DFT results

The complex formed by a Si substitutional on Hf and an O vacancy defect in HfZrO4 (Pc) (O position, neighbour shell 2 Hf + 1 Zr averaging 2.11 Å, spin moment 1 μB at q = +1, 0 μB at q = 0, metastable at q = +1) was studied in r²SCAN (remark: it has rearranged away from the named sites; one charge is never the lowest (negative U); such values missed their lab check), where its emission width at 0 K (electron capture at charge +1) equals 0.54 eV.
Within HSE, the complex formed by a F substitutional on O and an O vacancy defect in α-quartz SiO2 (net spin moment: 1 μB for charge +2, 0 μB for charge +1, metastable defect configuration for charge +1) (remark: one charge is never the lowest (negative U); the pair isn't bound at some charges; such values missed their lab check) is found to have an emission width at 0 K (electron capture at charge +2) of 0.69 eV and an emission width at 0 K (hole capture at charge +1) of 0.60 eV.
The complex formed by substitutional B and interstitial Si in diamond cubic Si (Fd-3m) (net spin moment: 1 μB for charge 0, 0 μB for charge -1) was studied in r²SCAN (remark: one charge is never the lowest (negative U); such values missed their lab check), where its emission width at 0 K (hole capture at charge -1) equals 0.15 eV.
A Ge substitutional on Zn in cubic ZnS (net spin moment: 0 μB for charge +2, 1 μB for charge +1) was studied in DD-r²SCAN (remark: such values missed their lab check), where its emission width at 0 K (electron capture at charge +2) equals 0.40 eV and its emission width at 0 K (hole capture at charge +1) equals 0.37 eV.
Within HISS, the complex formed by an Al substitutional on Si and a F interstitial in 4H-SiC (P63mc) (at a hexagonal (h) Si lattice site, total spin moment 1 μB in the -1 charge state and 0 μB in the -2 charge state) (remark: one charge is never the lowest (negative U); the pair isn't bound at some charges; such values missed their lab check) is found to have an emission width at 0 K (electron capture at charge -1) of 0.61 eV and an emission width at 0 K (hole capture at charge -2) of 0.40 eV.
A Cu interstitial in corundum (Al2O3) (net spin moment: 2 μB for charge +3, 1 μB for charge +2) was studied in HISS (remark: such values missed their lab check), where its emission width at 0 K (electron capture at charge +3) equals 0.76 eV.
An O vacancy defect in zircon (ZrSiO4) (net spin moment: 0 μB for charge 0, 1 μB for charge -1) was studied in HISS (remark: such values missed their lab check), where its emission width at 0 K (hole capture at charge -1) equals 0.55 eV.
The complex formed by an Ag substitutional on Zn and an O vacancy defect in B4 ZnO (net spin moment: 1 μB for charge +2, 0 μB for charge +1) was studied in HISS (remark: such values missed their lab check), where its emission width at 0 K (electron capture at charge +2) equals 0.37 eV.
Zn on Sn's site in rutile SnO2 (P42/mnm) (net spin 2 μB at charge 0 and 1 μB at charge -1) was studied in HISS (remark: the same atoms are lower as another defect; such values missed their lab check), where its emission width at 0 K (electron capture at charge 0) equals 0.54 eV.
Within DD-r²SCAN, C on O's site next to La on Hf's site in monoclinic HfO2 (P21/c) (on the O site with 3 Hf neighbours at a mean 2.08 Å, net spin 1 μB at charge +2 and 2 μB at charge +1, in a metastable form at charge +1) (remark: it has rearranged away from the named sites; one charge is never the lowest (negative U); such values missed their lab check) is found to have an emission width at 0 K (electron capture at charge +2) of 0.50 eV.
Within DD-r²SCAN, a Tc substitutional on Zr in baddeleyite (ZrO2) (net spin moment: 2 μB for charge -3, 1 μB for charge -4, metastable defect configuration for charge -3) (remark: one charge is never the lowest (negative U); one vibration describes it poorly; the host also self-traps holes; such values missed their lab check) is found to have an emission width at 0 K (hole capture at charge -4) of 0.40 eV.
P on Si's site next to a vacancy of Si in zinc-blende SiGe (F-43m) (an ordered alloy, net spin 0 μB at charge +1 and 1 μB at charge 0) was studied in HISS (remark: the same atoms are lower as another defect; the spin is unsure; a lower electronic state was found; such values missed their lab check), where its emission width at 0 K (electron capture at charge +1) equals 0.08 eV.